Computed values

1. amorphous In-Ga-Zn oxide (In:Ga:Zn = 3:1:1), O atom (neighbours Zn at 1.93 Å (which has 4 O), In at 2.10 Å (5 O), In at 2.18 Å (6 O), In at 2.22 Å (6 O)), defect-free, quenched sample 5, 1 eV broadening, energy scale calibrated to ZnO's measured peak: r²SCAN with half a core hole (remark: such values missed their lab check; a learned potential made the glass) rising-edge energy at 0.25 Mb in the O K-edge absorption spectrum 531.94 eV, absorption-weighted mean photon energy ⟨E⟩ at the O K edge from 528 to 548 eV 538.63 eV, energy of the 1st of 4 peaks in the oxygen K-edge X-ray absorption spectrum 533.9 eV, energy of the 2nd of 4 maxima in the oxygen K-edge X-ray absorption spectrum 536.2 eV, O K-edge absorption peak energy (3rd of 4 peaks) 537.9 eV, location of the 4th of 4 maxima in the O K-edge absorption cross-section 540.7 eV
2. amorphous In-Zn-O with In:Zn = 5:1, O atom (neighbours In at 2.05 Å (which has 5 O), In at 2.06 Å (5 O), In at 2.13 Å (6 O)), defect-free, quenched sample 3, 1 eV broadening, energy scale calibrated to ZnO's measured peak: LAK with a full core hole on r²SCAN geometries (remark: such values missed their lab check; a learned potential made the glass) rising-edge energy at 0.25 Mb in the O K-edge absorption spectrum 530.96 eV, absorption-weighted mean photon energy ⟨E⟩ at the O K edge from 528 to 548 eV 538.60 eV, energy of the 1st of 3 peaks in the oxygen K-edge X-ray absorption spectrum 533.1 eV, energy of the 2nd of 3 maxima in the oxygen K-edge X-ray absorption spectrum 534.9 eV, O K-edge absorption peak energy (3rd of 3 peaks) 545.8 eV
3. amorphous 2:2:1 indium-gallium-zinc oxide, O atom (neighbours Ga at 1.85 Å (which has 4 O), Ga at 1.96 Å (5 O), In at 2.09 Å (6 O)), defect-free, quenched sample 6, 1 eV broadening, energy scale calibrated to ZnO's measured peak: LAK with a full core hole on r²SCAN geometries (remark: such values missed their lab check; a learned potential made the glass) rising-edge energy at 0.25 Mb in the O K-edge absorption spectrum 532.39 eV, absorption-weighted mean photon energy ⟨E⟩ at the O K edge from 528 to 548 eV 538.81 eV, energy of the 1st of 4 peaks in the oxygen K-edge X-ray absorption spectrum 534.0 eV, energy of the 2nd of 4 maxima in the oxygen K-edge X-ray absorption spectrum 538.6 eV, O K-edge absorption peak energy (3rd of 4 peaks) 540.7 eV, location of the 4th of 4 maxima in the O K-edge absorption cross-section 544.3 eV
4. amorphous 2:1:3 indium-gallium-zinc oxide, O atom (of a hydroxyl; neighbours Zn at 2.02 Å (which has 5 O), In at 2.17 Å (6 O), Zn at 2.18 Å (5 O); H at 0.981 Å; 0.98 Å from the defect) at interstitial H (charge +1; as a hydroxyl; nearest metals Zn at 2.4 Å, Ga at 2.4 Å, In at 2.4 Å, Zn at 2.6 Å and In at 2.7 Å), 1 eV broadening, energy scale calibrated to ZnO's measured peak: LAK with a full core hole on r²SCAN geometries (remark: such values missed their lab check; a learned potential made the glass; includes a lasting rearrangement of the glass) rising-edge energy at 0.25 Mb in the O K-edge absorption spectrum 533.78 eV, absorption-weighted mean photon energy ⟨E⟩ at the O K edge from 528 to 548 eV 539.50 eV, O K-edge absorption peak energy (single peak) 537.7 eV
5. amorphous In-Ga oxide (In:Ga = 2:1), O atom (neighbours Ga at 1.83 Å (which has 4 O), Ga at 1.96 Å (6 O), In at 2.16 Å (6 O)), defect-free, quenched sample 2, 1 eV broadening, energy scale calibrated to ZnO's measured peak: r²SCAN with a full core hole (remark: such values missed their lab check; a learned potential made the glass) rising-edge energy at 0.25 Mb in the O K-edge absorption spectrum 532.51 eV, absorption-weighted mean photon energy ⟨E⟩ at the O K edge from 528 to 548 eV 538.52 eV, energy of the 1st of 3 peaks in the oxygen K-edge X-ray absorption spectrum 534.9 eV, energy of the 2nd of 3 maxima in the oxygen K-edge X-ray absorption spectrum 539.2 eV, O K-edge absorption peak energy (3rd of 3 peaks) 541.2 eV
6. amorphous In-Ga-O with In:Ga = 1:5, O atom (neighbours Ga at 1.85 Å (which has 4 O), Ga at 1.99 Å (5 O), In at 2.25 Å (6 O)), defect-free, quenched sample 4, 1 eV broadening, energy scale calibrated to ZnO's measured peak: r²SCAN with half a core hole (remark: such values missed their lab check; a learned potential made the glass) rising-edge energy at 0.25 Mb in the O K-edge absorption spectrum 531.79 eV, absorption-weighted mean photon energy ⟨E⟩ at the O K edge from 528 to 548 eV 538.98 eV, energy of the 1st of 4 peaks in the oxygen K-edge X-ray absorption spectrum 534.2 eV, energy of the 2nd of 4 maxima in the oxygen K-edge X-ray absorption spectrum 536.3 eV, O K-edge absorption peak energy (3rd of 4 peaks) 539.8 eV, location of the 4th of 4 maxima in the O K-edge absorption cross-section 545.3 eV
7. amorphous 1:2:1 indium-gallium-zinc oxide, O atom (neighbours Ga at 1.85 Å (which has 4 O), Ga at 1.87 Å (5 O), Zn at 2.00 Å (4 O), Ga at 2.14 Å (5 O)), defect-free, quenched sample 7, 1 eV broadening, energy scale calibrated to ZnO's measured peak: r²SCAN with half a core hole (remark: such values missed their lab check; a learned potential made the glass) rising-edge energy at 0.25 Mb in the O K-edge absorption spectrum 533.34 eV, absorption-weighted mean photon energy ⟨E⟩ at the O K edge from 528 to 548 eV 539.65 eV, energy of the 1st of 3 peaks in the oxygen K-edge X-ray absorption spectrum 536.7 eV, energy of the 2nd of 3 maxima in the oxygen K-edge X-ray absorption spectrum 539.7 eV, O K-edge absorption peak energy (3rd of 3 peaks) 544.1 eV
8. amorphous Ga-Zn oxide (Ga:Zn = 5:1), O atom (neighbours Ga at 1.87 Å (which has 4 O), Ga at 1.89 Å (4 O), Ga at 1.91 Å (4 O)), defect-free, quenched sample 6, 1 eV broadening, energy scale calibrated to ZnO's measured peak: r²SCAN with a full core hole (remark: such values missed their lab check; a learned potential made the glass) rising-edge energy at 0.25 Mb in the O K-edge absorption spectrum 533.28 eV, absorption-weighted mean photon energy ⟨E⟩ at the O K edge from 528 to 548 eV 538.69 eV, energy of the 1st of 2 peaks in the oxygen K-edge X-ray absorption spectrum 535.1 eV, energy of the 2nd of 2 maxima in the oxygen K-edge X-ray absorption spectrum 541.8 eV
9. amorphous Ga-Zn-O with Ga:Zn = 1:5, O atom (neighbours Zn at 1.87 Å (which has 4 O), Zn at 1.89 Å (4 O), Zn at 1.90 Å (4 O)), defect-free, quenched sample 3, 1 eV broadening, energy scale calibrated to ZnO's measured peak: r²SCAN with a full core hole (remark: such values missed their lab check; a learned potential made the glass) rising-edge energy at 0.25 Mb in the O K-edge absorption spectrum 531.70 eV, absorption-weighted mean photon energy ⟨E⟩ at the O K edge from 528 to 548 eV 538.71 eV, energy of the 1st of 3 peaks in the oxygen K-edge X-ray absorption spectrum 534.8 eV, energy of the 2nd of 3 maxima in the oxygen K-edge X-ray absorption spectrum 542.4 eV, O K-edge absorption peak energy (3rd of 3 peaks) 544.4 eV
10. amorphous Ga-Zn-O with Ga:Zn = 1:1, O atom (neighbours Ga at 1.81 Å (which has 4 O), Zn at 1.90 Å (4 O), Zn at 1.98 Å (4 O)), defect-free, quenched sample 5, 1 eV broadening, energy scale calibrated to ZnO's measured peak: r²SCAN with half a core hole (remark: such values missed their lab check; a learned potential made the glass) rising-edge energy at 0.25 Mb in the O K-edge absorption spectrum 532.35 eV, absorption-weighted mean photon energy ⟨E⟩ at the O K edge from 528 to 548 eV 538.89 eV, O K-edge absorption peak energy (single peak) 537.0 eV
11. amorphous In-Zn-O with In:Zn = 1:5, O atom (of a hydroxyl; neighbours Zn at 2.02 Å (which has 4 O), Zn at 2.04 Å (4 O), Zn at 2.20 Å (5 O); H at 0.972 Å; 0.97 Å from the defect) at interstitial H (charge +1; as a hydroxyl; nearest metals Zn at 2.4 Å, Zn at 2.4 Å, Zn at 2.6 Å, Zn at 2.7 Å and Zn at 2.7 Å), 1 eV broadening, energy scale calibrated to ZnO's measured peak: r²SCAN with half a core hole (remark: such values missed their lab check; a learned potential made the glass) rising-edge energy at 0.25 Mb in the O K-edge absorption spectrum 534.09 eV, absorption-weighted mean photon energy ⟨E⟩ at the O K edge from 528 to 548 eV 539.83 eV, O K-edge absorption peak energy (single peak) 538.2 eV
12. amorphous 1:3:6 indium-gallium-zinc oxide, O atom (of a hydroxyl; neighbours Ga at 1.96 Å (which has 5 O), Zn at 2.00 Å (4 O); H at 0.976 Å; 0.98 Å from the defect) at interstitial H (charge +1; as a hydroxyl; nearest metals Ga at 2.4 Å, Zn at 2.6 Å, Zn at 2.6 Å, Ga at 2.8 Å and Zn at 3.1 Å), 1 eV broadening, energy scale calibrated to ZnO's measured peak: r²SCAN with half a core hole (remark: such values missed their lab check; a learned potential made the glass) rising-edge energy at 0.25 Mb in the O K-edge absorption spectrum 533.66 eV, absorption-weighted mean photon energy ⟨E⟩ at the O K edge from 528 to 548 eV 540.16 eV, energy of the 1st of 3 peaks in the oxygen K-edge X-ray absorption spectrum 535.8 eV, energy of the 2nd of 3 maxima in the oxygen K-edge X-ray absorption spectrum 539.3 eV, O K-edge absorption peak energy (3rd of 3 peaks) 542.2 eV
13. amorphous 1:4:1 indium-gallium-zinc oxide, O atom (neighbours Ga at 1.89 Å (which has 5 O), Zn at 1.96 Å (4 O), In at 2.07 Å (5 O)), defect-free, quenched sample 3, 1 eV broadening, energy scale calibrated to ZnO's measured peak: r²SCAN with a full core hole (remark: such values missed their lab check; a learned potential made the glass) rising-edge energy at 0.25 Mb in the O K-edge absorption spectrum 531.52 eV, absorption-weighted mean photon energy ⟨E⟩ at the O K edge from 528 to 548 eV 538.78 eV, energy of the 1st of 3 peaks in the oxygen K-edge X-ray absorption spectrum 534.1 eV, energy of the 2nd of 3 maxima in the oxygen K-edge X-ray absorption spectrum 538.9 eV, O K-edge absorption peak energy (3rd of 3 peaks) 543.8 eV
14. amorphous InGaZnO4 (cooled at 270 K/ps), O atom (neighbours Ga at 1.83 Å (which has 4 O), Ga at 1.93 Å (5 O), Ga at 2.08 Å (5 O)), defect-free, quenched sample 5, 1 eV broadening, energy scale calibrated to ZnO's measured peak: LAK with a full core hole on r²SCAN geometries (remark: such values missed their lab check; a learned potential made the glass) rising-edge energy at 0.25 Mb in the O K-edge absorption spectrum 532.18 eV, absorption-weighted mean photon energy ⟨E⟩ at the O K edge from 528 to 548 eV 538.78 eV, energy of the 1st of 3 peaks in the oxygen K-edge X-ray absorption spectrum 534.2 eV, energy of the 2nd of 3 maxima in the oxygen K-edge X-ray absorption spectrum 536.1 eV, O K-edge absorption peak energy (3rd of 3 peaks) 539.7 eV
15. amorphous In-Ga-Zn oxide (In:Ga:Zn = 3:2:1), O atom (neighbours Ga at 1.88 Å (which has 5 O), In at 2.08 Å (5 O), In at 2.10 Å (6 O)), defect-free, quenched sample 8, 1 eV broadening, energy scale calibrated to ZnO's measured peak: r²SCAN with a full core hole (remark: such values missed their lab check; a learned potential made the glass) rising-edge energy at 0.25 Mb in the O K-edge absorption spectrum 531.62 eV, absorption-weighted mean photon energy ⟨E⟩ at the O K edge from 528 to 548 eV 538.59 eV, energy of the 1st of 4 peaks in the oxygen K-edge X-ray absorption spectrum 533.3 eV, energy of the 2nd of 4 maxima in the oxygen K-edge X-ray absorption spectrum 535.7 eV, O K-edge absorption peak energy (3rd of 4 peaks) 538.0 eV, location of the 4th of 4 maxima in the O K-edge absorption cross-section 540.3 eV
16. amorphous Ga-Zn oxide (Ga:Zn = 2:1), O atom (neighbours Ga at 1.83 Å (which has 4 O), Zn at 1.93 Å (4 O), Ga at 2.10 Å (5 O)), defect-free, quenched sample 6, 1 eV broadening, energy scale calibrated to ZnO's measured peak: LAK with a full core hole on r²SCAN geometries (remark: such values missed their lab check; a learned potential made the glass) rising-edge energy at 0.25 Mb in the O K-edge absorption spectrum 531.61 eV, absorption-weighted mean photon energy ⟨E⟩ at the O K edge from 528 to 548 eV 538.67 eV, energy of the 1st of 2 peaks in the oxygen K-edge X-ray absorption spectrum 533.2 eV, energy of the 2nd of 2 maxima in the oxygen K-edge X-ray absorption spectrum 538.8 eV